DFT results

compound  case  theory  remark  result
hydroxylated α-cristobalite SiO₂(101) (single silanols, 4.9 OH/nm²)  band of the antisymmetric N-C stretch of CH3 bonded to N (mixed with the rock of CH3 bonded to N; the lower in wavenumber of 2 such; one mode per cell) at the reacting site after the step O-SiMe3* + ZrCp(NMe2)3 → O-Zr(C5H5)(NMe2)2* + SiMe3(NMe2) (earlier: SiMe3(NMe2) binds at O-H and loses NMe2 as HNMe2), 1.6 nm² surface cell  r2SCAN+rVV10  the product may have lower forms  bond length averaged over the stretching bonds 1.460 angstrom; Cartesian force constant of the bonded pair projected onto the bond axis 19.1 eV/Å²; contrib. of named motion to band 53 %
bare Ru(0001)  band of the symmetric C-H stretch of CH3 bonded to C (2 modes per cell) at the reacting site after the step ZnEt2 → ZnEt* + Et*, 1.0 nm² cell  rev-vdW-DF2  the product may have lower forms  bond length averaged over the stretching bonds 1.105 angstrom
amorphous InGaZnO₄ with 6.9 OH/nm²  band of the O-H stretch of OH bonded to Ga and In (one mode per cell) at the reacting site after the step O-HfCl3* + H2O → O-HfCl2(OH)* + HCl (earlier: HfCl4 binds at O-H and loses Cl as HCl), 1.2 nm² surface cell  GGA-PBEsol  one small patch, and a learned potential made the glass; other bonds also changed, which the equation doesn't show; the product may have lower forms  bond length averaged over the stretching bonds 0.977 angstrom
hydroxylated monoclinic HfO2(-111), with 2.3 terminal OH and 2.3 bridging OH per nm²  band of the O-H stretch of OH bonded to Hf (one mode per cell) at the reacting site before the step O-H* + InMe3 → O-InMe2* + CH4, 1.3 nm² cell  r2SCAN+rVV10  -  bond length averaged over the stretching bonds 0.961 angstrom; Cartesian force constant of the bonded pair projected onto the bond axis 49.7 eV/Å²
β-Si3N4(0001) with 6.0 NH2 and 6.0 NH per nm²  band of the symmetric C-H stretch of CH3 bonded to O (2 modes per cell) at the reacting site after the step N-H* + SiPh(OMe)3 → N-SiPh(OMe)2* + MeOH, 1.5 nm² cell  GGA-PBEsol  the product may have lower forms  bond length averaged over the stretching bonds 1.106 angstrom
(2×1)-reconstructed Si(001) with all other surface sites left bare  band of the antisymmetric Si-H stretch of SiH2 bonded to two Ge (one mode per cell) at the reacting site before the step SiH2* → SiH* + H* (bridging neighbouring atoms of two dimers in one row (Ge and Ge)), 2.4 nm² surface cell  r2SCAN+rVV10  -  bond length averaged over the stretching bonds 1.490 angstrom; Cartesian force constant of the bonded pair projected onto the bond axis 16.4 eV/Å²
α-Al₂O₃(0001) (hydroxylated, bridging OH: 15.3 nm⁻²)  band of the O-H stretch of hydrogen-bonded OH bonded to two Al (the higher in wavenumber of 2 such; one mode per cell) at the reacting site after the step O-H* + (O)2MoF4* → (O)3MoF3* + HF (earlier: MoF6 binds at O-H and loses F as HF, then the grafted group loses F as HF to another O-H), 1.4 nm² surface cell  GGA-PBEsol  the product may have lower forms  bond length averaged over the stretching bonds 0.987 angstrom